{"compound": "AgInSn", "space_group": "F-43m", "method": "GGA-PBEsol", "remark": "without LO-TO splitting", "highest phonon wavenumber at q = 0 (without LO–TO splitting) [cm⁻¹]": 129}